First-principles data

Q: What does r2SCAN+rVV10 give for Rh3Ru3Sc4LiSb4 in P-43m?
A: The volume per atom is 17.1 Å3/atom.